Formula  Space group  System  Theory  Remark  Energy required to interchange two atoms on nearby lattice sites [eV]
LaCuSn  P6<sub>3</sub>/mmc, No. 194  one copper and one tin atom with their lattice sites swapped, charge: 0  DFT (r2SCAN)  -  1.27
sulvanite Cu3VS4  P-43m  Cu and V on each other's sites, charge: 0  DFT (r2SCAN)  -  2.85
Sr<sub>3</sub>AlSb<sub>3</sub>  Cmce, No. 64  one aluminum and one strontium atom with their lattice sites swapped, charge: 0  r²SCAN+rVV10  -  3.14
ordered In<sub>0.25</sub>Al<sub>0.75</sub>P  P-43m, No. 215  one aluminum and one indium atom with their lattice sites swapped, charge: 0  DFT (r2SCAN)  -  -0.06
Fe<sub>5</sub>Ga  Cmmm, No. 65  one iron and one gallium atom with their lattice sites swapped, charge: 0  DFT (r2SCAN)  -  -0.06
YMgPd  P-62m  Mg and Y on each other's sites, charge: 0  DFT (r2SCAN)  -  0.78
TaNi<sub>2</sub>Te<sub>2</sub>  Pnma, No. 62  one nickel and one tantalum atom with their lattice sites swapped, charge: 0  r²SCAN+rVV10  -  2.83
Sn<sub>5</sub>Se<sub>7</sub>  C2/m, No. 12  one selenium and one tin atom with their lattice sites swapped, charge: 0  r²SCAN+rVV10  -  1.93
ScNiC<sub>2</sub>  P4/nmm, No. 129  one nickel and one scandium atom with their lattice sites swapped, charge: 0  DFT (r2SCAN)  ends as another defect, in which an exchanged atom lies far from the site that it was given  3.59
NiV<sub>2</sub>S<sub>4</sub>  C2/m, No. 12  one nickel and one vanadium atom with their lattice sites swapped, charge: 0  DFT (r2SCAN)  -  0.28
Ag<sub>2</sub>Ta<sub>4</sub>O<sub>11</sub>  R-3c, No. 167  one silver and one tantalum atom with their lattice sites swapped, charge: 0  DFT (r2SCAN)  -  3.39
TaPd<sub>2</sub>  Immm, No. 71  one palladium and one tantalum atom with their lattice sites swapped, charge: 0  DFT (r2SCAN)  -  1.34